Compound	Symmetry	Case	Method	Remark	Result	lab value
hexagonal Hf4SiC2P	P-6m2	-	PBEsol	-	bulk elastic modulus 181 GPa	-
KMg2Cd2As3	R-3m	-	LDA	-	E_f -0.5 eV atom⁻¹	-
monoclinic CaAs3	C2/m	-	PBEsol	-	electronic density of states near the Fermi level (within about 0.2 eV) 0.140 states/eV per atom; arithmetic mean of the Voigt and Reuss shear moduli 26.77 GPa; polycrystalline Young's modulus (Hill) 67.41 GPa; Poisson's ratio (Hill) 0.259; longitudinal wave velocity of the polycrystalline aggregate 4.072 km s⁻¹; transverse sound velocity vt of the polycrystalline aggregate 2.322 km s⁻¹	-
monoclinic Cd4Mg2S3Se3	P2/m	-	r²SCAN	-	E_f -1.0 eV atom⁻¹	-
ZrVSi	P4/nmm	-	HSE06	-	electronic density of states near the Fermi level (within about 0.2 eV) 0.353 states/eV per atom	-
tetragonal Ga2CuTa	P4/mmm	-	PBEsol	-	Debye temperature derived from elastic moduli 370.8 K	-
orthorhombic Co2PtFe3	Cmmm	-	EAM (force field)	without LO-TO splitting	highest optical phonon frequency at Γ 282 cm^-1	-
hexagonal NiTiGe	P-6m2	-	MS-B86bl	-	volume per atom 14 Å³ per atom	-
gamma-InSe	R3m	-2.4% uniaxial strain along [11-20]	r²SCAN+D3(BJ)	-	c lattice constant 25.46 Å; D_calc 5.504 g/cm³; mean distance to the closest neighbouring atom 2.633 Å; smallest first-neighbour distance of indium 2.633 Å; longest In–neighbour distance in the first coordination sphere 2.785 Å; mean ε_trans 0.645 %	unstrained InSe (rhombohedral, R3m): c = 24.85 Å, density = 5.53 g/cm³
rhombohedral Ga4C3	R-3m	-	r²SCAN+D3(BJ)-ATM	-	me* 0.21 m_e	-
tetragonal Y2SbSe	P4/mmm	-	HSE06	without LO-TO splitting	highest optical phonon frequency at Γ 209 cm^-1	-
cubic PdFr2H6	Fm-3m	-	r²SCAN+SOC	-	direction-averaged hole mass mh (harmonic mean) 1.403 m_e	-